First-principles data

According to DFT-r2SCAN, double perovskite Ba$_2$CaMoO$_6$ has a formation energy of -2.95 eV per atom.
According to r2SCAN+U, Mo4O4(PO4)5 (Cc) has a formation energy of -2.19 eV per atom.
Experiment gives KAlSiO4 (P63) a formation enthalpy of -2114.5 kJ/mol (kalsilite, 298 K). At the DFT-r2SCAN level, kalsilite (KAlSiO4) (P63) shows a formation energy of -3.02 eV per atom.
At the DFT-r2SCAN level, La3MgAl2 (P-3m1) shows a formation energy of -0.31 eV per atom.
At the DFT-r2SCAN level, orthorhombic GaN$_2$Ti$_4$ (Cmcm) shows a formation energy of -1.38 eV per atom.
At the DFT-r2SCAN level, cubic BCl$_3$Y$_3$ (I4$_1$32) shows a formation energy of -1.78 eV per atom.
According to DFT-r2SCAN, Zn5Te4Se (P3m1) has a formation energy of -0.60 eV per atom.
At the DFT-HSE06 level, monoclinic Be$_7$Cd$_{24}$O$_{32}$Pb (Cm) shows a formation energy of -1.35 eV per atom.
At the DFT-r2SCAN level, orthorhombic AuCd$_3$Pd$_4$ (Pmmm) shows a formation energy of -0.41 eV per atom.
According to DFT-r2SCAN, orthorhombic Ca$_2$N$_2$Pt (Immm) has a formation energy of -0.72 eV per atom.
At the DFT-r2SCAN level, Sc3Rh4Ga (R-3m) shows a formation energy of -1.04 eV per atom.
At the r2SCANh level, monoclinic Ga$_2$MgN$_4$Sn (Pc) shows a formation energy of -0.57 eV per atom.
At the DFT-r2SCAN level, UIrGe2 (Immm) shows a formation energy of -0.64 eV per atom.
According to DFT-r2SCAN, Ca2ZnP2 (Cmc21) has a formation energy of -1.16 eV per atom.
According to DFT-r2SCAN, orthorhombic Na$_2$O$_2$Pd (Immm) has a formation energy of -1.25 eV per atom.
According to DFT-r2SCAN, rhombohedral B$_6$CdO$_{18}$SnSr$_6$ (R$\bar{3}$) has a formation energy of -2.82 eV per atom.
According to r2SCAN+U, monoclinic Cu$_{16}$In$_7$O$_{32}$Sb (C2) has a formation energy of -1.12 eV per atom.
According to DFT-r2SCAN, triclinic Mo$_3$Nb$_8$O$_{32}$Rh (P1) has a formation energy of -2.41 eV per atom.
According to DFT-r2SCAN, tetragonal BaCuF$_4$ (I4/mcm) has a formation energy of -3.02 eV per atom.
According to DFT-r2SCAN, tetragonal SbTe$_4$Y$_5$ (I4/mmm) has a formation energy of -1.51 eV per atom.
According to DFT-r2SCAN, monoclinic Ag$_2$GeHgS$_2$Se$_2$ (Pc) has a formation energy of -0.28 eV per atom.
According to r2SCANh, tetragonal Ag$_7$Al$_8$Cd$_{16}$LiS$_{32}$ (I$\bar{4}$2m) has a formation energy of -0.93 eV per atom.
At the DFT-PBEsol level, orthorhombic Cu$_2$InTh$_2$ (Cmmm) shows a formation energy of -0.26 eV per atom.
According to DFT-r2SCAN, trigonal Ba$_8$Bi$_{15}$O$_{48}$Sb (P312) has a formation energy of -1.53 eV per atom.
In the lab, K2TiO3 (Cmcm) shows a formation enthalpy of -1610 kJ/mol, or -2.781 eV/atom. According to r2SCAN+rVV10, K2TiO3 (Pnma) has a formation energy of -2.58 eV per atom.
According to DFT-r2SCAN, cubic Au$_2$HfIn (Fm$\bar{3}$m) has a formation energy of -0.44 eV per atom.
At the DFT-r2SCAN level, monoclinic In$_{16}$TaTi$_{47}$ (Cm) shows a formation energy of -0.19 eV per atom.
According to DFT-r2SCAN, MnFe5Ga4 (Pmmm) has a formation energy of -0.06 eV per atom.
At the DFT-r2SCAN level, Fe4Al3Si (I4/mmm) shows a formation energy of -0.19 eV per atom.
According to r2SCANh, rhombohedral Ca$_8$In$_{16}$O$_{31}$Te (R3m) (spin-restricted) has a formation energy of -2.17 eV per atom.
According to HSE06+D3, cubic As$_7$In$_8$P (F$\bar{4}$3m) has a formation energy of -0.28 eV per atom.
At the r2SCAN+rVV10 level, monoclinic Li$_2$S$_3$Sn$_2$ (C2/m) shows a formation energy of -0.90 eV per atom.